{"compound": "CoNiB", "space_group": "Ima2", "method": "PBEsol", "cell volume per atom [Å3/atom]": 8}
{"compound": "PbSi₂Ge₃", "space_group": "P1", "method": "PET-OMat-S (machine-learned potential)", "cell volume per atom [Å3/atom]": 25}